Bi₂Sb₃GaTe₉ (space group Cm), isolated sheet, 2 layers by r²SCAN+D3(BJ) → nearest-neighbor distance averaged over all atoms 2.943 Å, out-of-plane distance between the outermost atoms 17.89 Å, average interlayer spacing 10.38 Å
Ta₃Mo₅ (space group I4/mmm), (100) surface, 4.5 Å film by r2SCAN → nearest-neighbor distance averaged over all atoms 2.599 Å, vertical distance between the film's topmost and bottommost nuclei 2.360 Å, separation of the closest pair of atoms 2.532 Å
CoNi2Se4 (space group C2/m), (001) surface, 10.6 Å film by r2SCAN → nearest-neighbor distance averaged over all atoms 2.316 Å, vertical distance between the film's topmost and bottommost nuclei 9.968 Å, separation of the closest pair of atoms 2.249 Å
Mg₄MnPd₅ (space group P4/mmm), (110) surface, 6.4 Å film by r2SCAN (remark: not the ground state) → nearest-neighbor distance averaged over all atoms 2.675 Å, vertical distance between the film's topmost and bottommost nuclei 4.582 Å, separation of the closest pair of atoms 2.600 Å
MnFeB₂ (space group Amm2), (010) surface, 4.3 Å film by r2SCAN → nearest-neighbor distance averaged over all atoms 1.941 Å, vertical distance between the film's topmost and bottommost nuclei 2.950 Å, separation of the closest pair of atoms 1.719 Å
Co₂Pt₄Ni₃ (space group C2/m), (100) surface, 12.2 Å film by r2SCAN → nearest-neighbor distance averaged over all atoms 2.517 Å, vertical distance between the film's topmost and bottommost nuclei 10.72 Å, separation of the closest pair of atoms 2.407 Å
Ti₂Mo₂CN (space group Imm2), (010) surface, 4.2 Å film by r2SCAN → nearest-neighbor distance averaged over all atoms 2.046 Å, vertical distance between the film's topmost and bottommost nuclei 2.796 Å, separation of the closest pair of atoms 2.019 Å
3R-CaGe₂, (11-20) surface, 7.9 Å film by r2SCAN → nearest-neighbor distance averaged over all atoms 2.648 Å, vertical distance between the film's topmost and bottommost nuclei 6.051 Å, separation of the closest pair of atoms 2.458 Å
SnMoSe₃Te (space group Pm), isolated sheet, 2 layers by r²SCAN+rVV10 → nearest-neighbor distance averaged over all atoms 2.605 Å, out-of-plane distance between the outermost atoms 9.954 Å, average interlayer spacing 6.386 Å
Sc₃Mo₄ (space group I4/mmm), (101) surface, 9.4 Å film by r2SCAN → nearest-neighbor distance averaged over all atoms 2.662 Å, vertical distance between the film's topmost and bottommost nuclei 8.623 Å, separation of the closest pair of atoms 2.416 Å
NbNiAl2 (space group P4/mmm), (110) surface, 4.0 Å film by r2SCAN → nearest-neighbor distance averaged over all atoms 2.503 Å, vertical distance between the film's topmost and bottommost nuclei 2.052 Å, separation of the closest pair of atoms 2.429 Å
BaAg₂Sn₂ (space group I4/mmm), (100) surface, 7.2 Å film by r2SCAN → nearest-neighbor distance averaged over all atoms 2.934 Å, vertical distance between the film's topmost and bottommost nuclei 5.186 Å, separation of the closest pair of atoms 2.752 Å
MnFe₂Al₃, (101) thin film, about 8 Å thick ({310} on the underlying cubic axes), with In for the outermost Al by PBEsol → nearest-neighbor distance averaged over all atoms 2.488 Å, out-of-plane distance between the outermost atoms 7.823 Å, substituent–host NN distance in the slab 2.689 Å
Pb₄GeTe₅ (space group R-3m), (11-20) surface, 8.9 Å film by r2SCAN → nearest-neighbor distance averaged over all atoms 2.979 Å, vertical distance between the film's topmost and bottommost nuclei 7.194 Å, separation of the closest pair of atoms 2.762 Å
TaNb2 (space group I4/mmm), (001) surface, 4.9 Å film by r2SCAN → nearest-neighbor distance averaged over all atoms 2.743 Å, vertical distance between the film's topmost and bottommost nuclei 2.877 Å, separation of the closest pair of atoms 2.743 Å
V₃Mo₂Cr₄ (space group P-3m1), (10-10) surface, 14.4 Å film by r2SCAN → nearest-neighbor distance averaged over all atoms 2.457 Å, vertical distance between the film's topmost and bottommost nuclei 13.04 Å, separation of the closest pair of atoms 2.332 Å
Co3Zn2Ge2, (0001) film, about 13 Å thick (on the ordered crystal's own axes), with Hg for the outermost Zn by PBEsol → nearest-neighbor distance averaged over all atoms 2.430 Å, out-of-plane distance between the outermost atoms 12.43 Å, substituent–host NN distance in the slab 2.739 Å
Fe₃Pt, (100) thin film, about 7 Å thick, with Mn for the outermost Fe by PBEsol → nearest-neighbor distance averaged over all atoms 2.486 Å, out-of-plane distance between the outermost atoms 6.048 Å, substituent–host NN distance in the slab 2.480 Å
Ba2Ag3In6 (space group P-62m), (10-10) surface, 22.3 Å film by r2SCAN → nearest-neighbor distance averaged over all atoms 2.932 Å, vertical distance between the film's topmost and bottommost nuclei 19.84 Å, separation of the closest pair of atoms 2.663 Å
Sr4ZnIn, (110) film, about 8 Å thick, with Cd for the outermost In by PBEsol → nearest-neighbor distance averaged over all atoms 3.319 Å, out-of-plane distance between the outermost atoms 5.647 Å, substituent–host NN distance in the slab 3.323 Å
ordered Ga₀.₅Al₀.₅N (space group Pna2₁), (010) surface, 9.4 Å film by r2SCAN → nearest-neighbor distance averaged over all atoms 1.856 Å, vertical distance between the film's topmost and bottommost nuclei 7.923 Å, separation of the closest pair of atoms 1.781 Å
YVGe (space group P4/nmm), (100) surface, 5.8 Å film by r2SCAN (remark: doubtful) → nearest-neighbor distance averaged over all atoms 2.698 Å, vertical distance between the film's topmost and bottommost nuclei 4.030 Å, separation of the closest pair of atoms 2.586 Å
IrRh₂ (space group I4₁/amd), (001) surface, 17.1 Å film by r2SCAN → nearest-neighbor distance averaged over all atoms 2.658 Å, vertical distance between the film's topmost and bottommost nuclei 15.15 Å, separation of the closest pair of atoms 2.617 Å
MgCd5Te6 (space group Cm), (010) surface, 20.6 Å film by HSE06 → nearest-neighbor distance averaged over all atoms 2.805 Å, vertical distance between the film's topmost and bottommost nuclei 18.95 Å, separation of the closest pair of atoms 2.770 Å
SrZn₂P₂ (space group P-3m1), (11-20) surface, 8.1 Å film by HSE06 → nearest-neighbor distance averaged over all atoms 2.519 Å, vertical distance between the film's topmost and bottommost nuclei 6.243 Å, separation of the closest pair of atoms 2.370 Å
MgAc₂O₄ (space group I4/mmm), (100) surface, 5.9 Å film by HSE06 → nearest-neighbor distance averaged over all atoms 2.144 Å, vertical distance between the film's topmost and bottommost nuclei 4.412 Å, separation of the closest pair of atoms 1.972 Å
Ti4CoGe3 (space group I4/mcm), (101) surface, 6.6 Å film by r2SCAN → nearest-neighbor distance averaged over all atoms 2.479 Å, vertical distance between the film's topmost and bottommost nuclei 5.439 Å, separation of the closest pair of atoms 2.301 Å
TaMoReSe₆ (space group Cm), isolated sheet, 2 layers by HSE06+D3 → nearest-neighbor distance averaged over all atoms 2.507 Å, out-of-plane distance between the outermost atoms 10.00 Å, average interlayer spacing 6.636 Å
FeAlGe (space group P4/nmm), (001) surface, 16.4 Å film by r2SCAN → nearest-neighbor distance averaged over all atoms 2.426 Å, vertical distance between the film's topmost and bottommost nuclei 13.84 Å, separation of the closest pair of atoms 2.386 Å
LaRhAsO (space group P4/nmm), (100) surface, 8.2 Å film by r2SCAN → nearest-neighbor distance averaged over all atoms 2.338 Å, vertical distance between the film's topmost and bottommost nuclei 6.339 Å, separation of the closest pair of atoms 2.292 Å
K₂PdF₄ (space group C2/m), (110) surface, 15.0 Å film by HSE06 → nearest-neighbor distance averaged over all atoms 2.159 Å, vertical distance between the film's topmost and bottommost nuclei 13.90 Å, separation of the closest pair of atoms 1.952 Å
AgIn₄ (space group I4/mmm), (110) surface, 7.0 Å film by r2SCAN → nearest-neighbor distance averaged over all atoms 3.038 Å, vertical distance between the film's topmost and bottommost nuclei 5.047 Å, separation of the closest pair of atoms 2.857 Å